compound  functional  remark  thermochemical threshold at 0 K [eV]
gas-phase ion-pair formation e⁻ + SnHEt → SnH⁻ + C2H5⁺ + e⁻  r2SCAN-D4//ωB97X-D3(BJ)  not checked against measurements  8.86
gas-phase OH⁺ formation via e⁻ + MgF(OH) → MgF + OH⁺ + 2e⁻  PBE0-D3(BJ)//ωB97X-D3(BJ)  not checked against measurements  17.33